Calculated properties

formula & symmetry & method & remark & ΔE$_{mix}$ vs. Pm$\bar{3}$n Cr$_3$Ga and Pm$\bar{3}$n Nb$_3$Ga [meV/atom] \\
\hline
orthorhombic Cr$_2$GaNb & Ama2, no. 40 & RPBE & doubtful: it includes the strain energy of another functional's geometry & 57.93 \\
Nb3Cr3Ga2 & R32 & SCAN & doubtful: it includes the strain energy of another functional's geometry & 85.81 \\